Calculated properties

With RPBE on r2SCAN+rVV10 geometries, we obtain for a ferroelectric Pca2_1 Hf₀.₅Zr₀.₅O₂(001) film sandwiched between Ti-terminated TiN(111) electrodes under short-circuit conditions (8 cation planes thick, ordered alloy, rock-salt TiN strained to fit the film, abrupt single-domain model, polarization counted from cubic fluorite, with Nb in place of all the outermost cations and 1/2 O added for each outermost cation at its top interface, at the top electrode) (remark: the same calculation in r2SCAN+rVV10 missed its lab check; includes any change in the interface's bonding) an n-type Schottky barrier for P away from the electrode relative to P toward it of 0.29 eV. Calculations on a Pca2_1 Hf₀.₅Zr₀.₅O₂(111) ferroelectric capacitor with Ir(111) electrodes under short-circuit boundary conditions (6 cation planes thick, ordered alloy, fcc Ir strained to fit the film, abrupt single-domain model, polarization counted from cubic fluorite, with 1/2 N added for each outermost cation at its top interface, at the bottom electrode) with RPBE on r2SCAN+rVV10 geometries (remark: the same calculation in r2SCAN+rVV10 missed its lab check; includes any change in the interface's bonding) yield an n-type Schottky barrier for P away from the electrode relative to P toward it of -0.16 eV. Calculations on a (001)-oriented ferroelectric Hf₀.₅Zr₀.₅O₂ film (Pca2_1) sandwiched between short-circuited ZrN(001) electrodes (d = 8 cation planes, ordered cation sublattice, B1-phase ZrN strained to be commensurate with the film, one domain, abrupt junctions, P referred to the cubic fluorite parent phase) with RPBE on r2SCAN+rVV10 geometries (remark: the same calculation in r2SCAN+rVV10 missed its lab check; includes any change in the interface's bonding) yield an n-type Schottky barrier for P away from the electrode relative to P toward it of 0.03 eV. Calculations on a shorted capacitor of polar (Pca21) Hf0.5Zr0.5O2 (001) between W(110) electrodes (8 cation planes thick, ordered alloy, bcc W strained to fit the film, abrupt single-domain model, polarization counted from cubic fluorite, with Hf in place of all the outermost cations at its top interface, at the bottom electrode) with PBEsol with a finer k-mesh on r2SCAN+rVV10 geometries (remark: the same calculation in r2SCAN+rVV10 missed its lab check; includes any change in the interface's bonding) yield an n-type Schottky barrier for P away from the electrode relative to P toward it of -0.48 eV. With PBEsol with a finer k-mesh on r2SCAN+rVV10 geometries, we obtain for a polar o-phase (Pca21) Hf₀.₅Zr₀.₅O₂ (001) layer between two grounded Si-terminated CoSi₂ (001) contacts (8 cation planes thick, ordered alloy, fluorite-type CoSi2 strained to fit the film, abrupt single-domain model, polarization counted from cubic fluorite, with 1/2 F added for each outermost cation at its top interface, at the bottom electrode) (remark: the same calculation in r2SCAN+rVV10 missed its lab check; the electrode is strained by up to 5.1%; an electrode reconstructed; includes any change in the interface's bonding) an n-type Schottky barrier for P away from the electrode relative to P toward it of -0.07 eV. Calculations on an orthorhombic (Pca2_1) HfO₂(111) ferroelectric capacitor with Ru(0001) electrodes at zero bias (6 cation planes thick, hcp Ru strained to fit the film, abrupt single-domain model, polarization counted from cubic fluorite, with 1 O added for each outermost cation at its top interface, at the top electrode) with PBEsol with a finer k-mesh on r2SCAN+rVV10 geometries (remark: the same calculation in r2SCAN+rVV10 missed its lab check; includes any change in the interface's bonding) yield an n-type Schottky barrier for P away from the electrode relative to P toward it of -0.11 eV. With r2SCAN+rVV10, we obtain for a shorted capacitor of polar (Pca21) Hf0.5Zr0.5O2 (001) between N-ended VN(111) electrodes (8 cation planes thick, ordered alloy, rock-salt VN strained to fit the film, abrupt single-domain model, polarization counted from cubic fluorite) (remark: this method missed its lab check; an electrode reconstructed; sensitive to spin; includes any change in the interface's bonding) an n-type Schottky barrier for P away from the electrode relative to P toward it of -1.51 eV and a λ_eff of -0.090 Å. Calculations on a shorted capacitor of wurtzite Al0.67Sc0.33N (0001) on Pt(111) and under Ti(0001) (8 cation planes thick, ordered alloy with zigzag chains of the rarer cation, fcc Pt and hcp Ti strained to fit the film, single domain, at the bottom electrode) with LDA on r2SCAN+rVV10 geometries (remark: the same calculation in r2SCAN+rVV10 missed its lab check; an electrode reconstructed; an interface reacted; includes any change in the interface's bonding) yield an n-type Schottky barrier for P away from the electrode relative to P toward it of -0.72 eV. With TASK on r2SCAN+rVV10 geometries, we obtain for a Pca2_1 Hf₀.₅Zr₀.₅O₂(111) ferroelectric capacitor with Rh(111) electrodes under short-circuit boundary conditions (6 cation planes thick, ordered alloy, fcc Rh strained to fit the film, abrupt single-domain model, polarization counted from cubic fluorite, with 1 O added for each outermost cation at its top interface, at the top electrode) (remark: the same calculation in r2SCAN+rVV10 missed its lab check; includes any change in the interface's bonding) an n-type Schottky barrier for P away from the electrode relative to P toward it of -0.15 eV. Calculations on an orthorhombic (Pca2_1) Hf₀.₅Zr₀.₅O₂(111) ferroelectric capacitor with Ru(0001) electrodes at zero bias (6 cation planes thick, ordered alloy, hcp Ru strained to fit the film, abrupt single-domain model, polarization counted from cubic fluorite, with W in place of the metal of the electrode's first plane at its top interface, at the top electrode) with TASK on r2SCAN+rVV10 geometries (remark: the same calculation in r2SCAN+rVV10 missed its lab check; includes any change in the interface's bonding) yield an n-type Schottky barrier for P away from the electrode relative to P toward it of 0.35 eV. Calculations on a shorted capacitor of polar (Pca21) Hf0.5Zr0.5O2 (001) on Ti-ended TiN(111) and under Au(111) (8 cation planes thick, ordered alloy, rock-salt TiN and fcc Au strained to fit the film, abrupt single-domain model, polarization counted from cubic fluorite, at the top electrode) with spin-polarized r2SCAN+rVV10 on geometries relaxed without spin (remark: the same calculation in r2SCAN+rVV10 missed its lab check; an electrode reconstructed; includes any change in the interface's bonding) yield an n-type Schottky barrier for P away from the electrode relative to P toward it of -1.14 eV. Calculations on a short-circuited metal-insulator-metal stack (metal: Pt(111), insulator: wurtzite Al₀.₆₇Sc₀.₃₃N(0001)) (8 cation planes thick, ordered alloy with zigzag chains of the rarer cation, fcc Pt strained to fit the film, abrupt single-domain model, with Ta in place of the metal of the electrode's first plane at its top interface, at the bottom electrode) with PBEsol with a finer k-mesh on r2SCAN+rVV10 geometries (remark: the same calculation in r2SCAN+rVV10 missed its lab check; an electrode reconstructed; includes any change in the interface's bonding) yield an n-type Schottky barrier for P away from the electrode relative to P toward it of -0.39 eV. Calculations on a shorted capacitor of polar (Pca21) ZrO2 (001) between Ti-ended TiN(111) electrodes (8 cation planes thick, rock-salt TiN strained to fit the film, abrupt single-domain model, polarization counted from cubic fluorite, with 1/2 H added for each outermost cation at its top interface, at the top electrode) with LDA on r2SCAN+rVV10 geometries (remark: the same calculation in r2SCAN+rVV10 missed its lab check; a band edge is near the Fermi level in r2SCAN+rVV10, so carriers may spill into the film; electrons in the film probably pin an interface's barrier; includes any change in the interface's bonding) yield an n-type Schottky barrier for P away from the electrode relative to P toward it of 0.09 eV. Calculations on an orthorhombic (Pca2_1) ZrO₂(001) ferroelectric capacitor with Rh(111) electrodes at zero bias (8-cation-layer monodomain film, abrupt interfaces, face-centered cubic rhodium strained to match, cubic fluorite as the polarization reference) with PBEsol on r2SCAN+rVV10 geometries (remark: the same calculation in r2SCAN+rVV10 missed its lab check; includes any change in the interface's bonding) yield an n-type Schottky barrier for P away from the electrode relative to P toward it of -0.65 eV. Calculations on a ferroelectric Pca2_1 Hf₀.₅Zr₀.₅O₂(001) film sandwiched between O-terminated IrO₂(100) electrodes under short-circuit conditions (8 cation planes thick, ordered alloy, rutile IrO2 strained to fit the film, abrupt single-domain model, polarization counted from cubic fluorite, with 1/2 N added for each outermost cation at its top interface, at the top electrode) with RPBE on r2SCAN+rVV10 geometries (remark: the same calculation in r2SCAN+rVV10 missed its lab check; an electrode reconstructed; includes any change in the interface's bonding) yield an n-type Schottky barrier for P away from the electrode relative to P toward it of 0.20 eV. With PBEsol with a finer k-mesh on r2SCAN+rVV10 geometries, we obtain for a capacitor stack at 0 V (film: wurtzite Al₀.₈₆Sc₀.₁₄N (0001), both electrodes: W-terminated WN (0001)) (8 cation layers, cation-ordered alloy with the minority species in zigzag chains, NiAs-structured WN strained into lattice match with the film, sharp-interface monodomain model) (remark: the same calculation in r2SCAN+rVV10 missed its lab check; includes any change in the interface's bonding) an n-type Schottky barrier for P away from the electrode relative to P toward it of -0.70 eV. With r2SCAN+rVV10, we obtain for a shorted capacitor of wurtzite ZnO (0001) between Re(0001) electrodes (8 cation planes thick, hcp Re strained to fit the film, single domain) (remark: this method missed its lab check; an interface reacted; a band edge is near the Fermi level in r2SCAN+rVV10, so carriers may spill into the film; includes any change in the interface's bonding) an n-type Schottky barrier for P away from the electrode relative to P toward it of -0.82 eV and a λ_eff of -0.040 Å. Calculations on a Pca2_1 Hf₀.₅Zr₀.₅O₂(001) ferroelectric capacitor with Ni(001) electrodes under short-circuit boundary conditions (10-cation-layer film, cation-ordered, fcc Ni electrodes strained to the film's lattice, monodomain, sharp interfaces, polarization referenced to the cubic fluorite phase) with PBEsol on r2SCAN+rVV10 geometries (remark: the same calculation in r2SCAN+rVV10 missed its lab check; includes any change in the interface's bonding) yield an n-type Schottky barrier for P away from the electrode relative to P toward it of -0.46 eV. Calculations on a ferroelectric Pca2_1 Hf₀.₅Zr₀.₅O₂(001) film sandwiched between O-terminated RuO₂(100) electrodes under short-circuit conditions (8 cation planes thick, ordered alloy, rutile RuO2 strained to fit the film, abrupt single-domain model, polarization counted from cubic fluorite, with 1/2 N added for each outermost cation at its top interface, at the bottom electrode) with PBEsol on r2SCAN+rVV10 geometries (remark: the same calculation in r2SCAN+rVV10 missed its lab check; sensitive to spin; includes any change in the interface's bonding) yield an n-type Schottky barrier for P away from the electrode relative to P toward it of 1.49 eV. Calculations on a short-circuited metal-ferroelectric-metal capacitor with (001)-oriented Pca21 Hf₀.₅Zr₀.₅O₂ and RuAl(110) electrodes (8 cation planes thick, ordered alloy, CsCl-type RuAl strained to fit the film, abrupt single-domain model, polarization counted from cubic fluorite, with 1/2 O removed and 1/2 F added for each outermost cation at its top interface, at the top electrode) with spin-polarized r2SCAN+rVV10 on geometries relaxed without spin (remark: the same calculation in r2SCAN+rVV10 missed its lab check; includes any change in the interface's bonding) yield an n-type Schottky barrier for P away from the electrode relative to P toward it of -0.73 eV.